Computed values

Q: What does a collision-limit estimate on ωB97M-V//PBE0-D3(BJ) give for the gas-phase reaction P(OEt)3 → P(OEt)2 + OEt (remark: not checked against measurements)?
A: The log10 of an upper bound on the high-pressure rate constant in s⁻¹ (200 °C) is -21.7, the log10 of an upper bound on the high-pressure rate constant in s⁻¹ (300 °C) is -14.3 and the log10 of an upper bound on the high-pressure rate constant in s⁻¹ (400 °C) is -9.0.

Q: What does scalar-relativistic r²SCAN give for a two-atom system of uncharged Co and I in free space (lowest-energy electronic solution found)?
A: The energy of the next electron configuration found above the lowest (1.6 Å apart) is 0.08 eV, the energy of the next electron configuration found above the lowest (1.8 Å apart) is 0.18 eV, the energy of the next electron configuration found above the lowest (2 Å apart) is 0.24 eV and the energy of the next electron configuration found above the lowest (2.2 Å apart) is 0.27 eV.

Task: estimate the B2GP-PLYP-D3(BJ)//ωB97X-D3(BJ) result for the gas-phase dissociative ionization e⁻ + AlMe2(OCH2CF3) → AlMe2⁺ + OCH2CF3 + 2 e⁻ (remark: not checked against measurements).
Answer: thermochemical threshold energy at 0 K 11.32 eV

Q: What does transition-state theory on rev-vdW-DF2//r²SCAN+rVV10 give for the reaction MoCl5 → MoCl4* + Cl* at a full inhibitor layer of trichloro(propyl)silane (bound by Si(nPr)Cl3 + H* → SiC3H7Cl2* + HCl; 2.7 per nm²), less one molecule per cell, on amorphous Al₂O₃ with 7.2×10¹⁴ OH/cm² (1.11 nm² supercell, gas pressure 10 Pa) (remark: not checked against measurements; one patch of a glass that a learned potential made; the slab has a lower form; with estimated vibrations)?
A: The log10 of the rate constant of the reaction from the adsorbed state in s⁻¹ (400 °C) is 2.4.

Task: estimate the DFT-r2SCAN result for InGaZnO₄ (R3m) containing 1.4×10²¹ cm⁻³ of Nb_Ga defects (11.1% of Ga sites) (crystal with separate Ga and Zn layers, neutral dopants in a periodic supercell, undoped r2SCAN lattice parameters, Cs site symmetry, without SOC) (remark: the same calculation in HSE06 missed its lab check; another form is close in energy, and other methods may prefer it).
Answer: optical effective mass along c (undoped host with as many electrons in rigid bands) 0.519 m_e and optical effective mass perpendicular to c (undoped host with as many electrons in rigid bands) 0.444 m_e

Q: What does DFT (LDA) give for HfO₂ with the antipolar Pbca structure (εxx = εyy = +3% referred to the polar phase's (011) plane, this phase's own lowest-energy orientation) (remark: not checked against measurements)?
A: The shortest edge of the pseudocubic cell is 4.958 Å, the middle edge of the pseudocubic cell is 5.029 Å and the longest edge of the pseudocubic cell is 5.338 Å.

Q: What does rev-vdW-DF2 give for the band of the bend of OH bonded to three In (the lower in wavenumber of 2 such; 3 modes per cell) at the reacting site after the step O-H* + HfCl4 → O-HfCl3* + HCl on hydroxylated bixbyite-type In₂O₃(111) (3.4 bridging OH nm⁻²) (slab model with a cell area of 1.8 nm²) (remark: not checked against measurements; noisy force constants; the product may have lower forms)?
A: The infrared intensity (per cell, field normal to the surface) is 32 km/mol.

Q: What does DFT-r2SCAN give for a vacancy of In next to interstitial H in zinc-blende InP (space group F-43m) (charge -2, C3v symmetry, local vibrational mode: the highest of 3, mainly a stretch of P-H)?
A: The anharmonic fundamental wavenumber (along this mode alone) is 2251 cm-1, the anharmonic first-overtone wavenumber is 4393 cm-1, the anharmonic fundamental wavenumber (with D in place of H) is 1639 cm-1, the anharmonic H/D wavenumber ratio is 1.374 and the anharmonic change of the wavenumber (from the harmonic one) is -4.5 %.

Task: estimate the rev-vdW-DF2 result for Pt(CH₂)(CH₃) adsorbed on the Pt (111) facet.
Answer: shortest bond from adsorbate Pt to surface Pt 2.60 Å, shortest bond from adsorbate C to surface Pt 2.04 Å, longest Pt-C bond length within the adsorbate 2.03 Å and C-H bond length within the adsorbate 1.10 Å

Q: What does B3LYP-D4/C-PCM with 12 explicit outer waters give for [Mn(C₂H₆O₇P₂)(H₂O)₄] dissolved in water (octahedral, sextet, ligand bound by 2 phosphoryl O, protonated at alcohol O and phosphoryl O ×2; ligand, in any protonation state: 1-hydroxyethane-1,1-diphosphonate)?
A: The mean bond length from Mn to the ligand's phosphoryl O is 2.186 Å, the mean bond length from Mn to water is 2.233 Å, the number of hydrogen bonds donated to the outer waters is 8 and the number of hydrogen bonds accepted from the outer waters is 7.

Q: What does DD-r²SCAN + one-dimensional multiphonon theory with HSE06 coupling give for a carbon vacancy defect (Vac_{C}) in 4H-carborundum (C_k site, net magnetic moment 0 μB when the charge is 0 and 1 μB when it is -1) (remark: a lower electronic state was found; one charge is never the lowest (negative U); the carrier changes its orbital on the way; from an extrapolated curve; such values missed their lab check badly, and real capture can be far faster)?
A: The direct multiphonon capture cross-section at 300 K (electron capture at charge 0) is 1.8e-16 cm².

Task: estimate the r²SCAN with half a core hole result for an O atom (neighbours Ga at 1.92 Å (which has 5 O), Zn at 1.92 Å (3 O), Zn at 1.97 Å (4 O); 3.32 Å from the defect) at an O vacancy (charge 0; the missing O was bonded to 1 In, 1 Ga and 2 Zn; nearest metals Ga at 1.8 Å, In at 2.3 Å, Zn at 2.5 Å, Zn at 2.5 Å and Zn at 3.2 Å) in am-InGaZnO₄ (remark: such values missed their lab check; a learned potential made the glass).
Answer: shift of the onset of the O K-edge absorption (relative to the same atom without the defect) -0.14 eV and shift of the centroid of the O K-edge absorption (relative to the same atom without the defect) -0.22 eV